RPBE ΔSCF on r2SCAN+rVV10 geometries gives a surface Cu atom (bonded to 9 Cu, and to C of the adsorbate; 0.1 Å above the adsorbate-free surface's top heavy atom; one of 6 alike) beside the adsorbed product of the step AlMe2* → AlMe* + Me* (earlier: AlMe3 monomer dissociates at its bond to Me) on bare Cu(111) slab (adsorption density 1.14 nm⁻²) (remark: its lab check passed, but had no case like this; the product may have lower forms) a core-level Cu 2p3/2 binding energy (from the Fermi level, calibrated to one measured line) of 932.62 eV and a core-level Cu 2p3/2 binding-energy shift (relative to the substrate's own line) of -0.19 eV.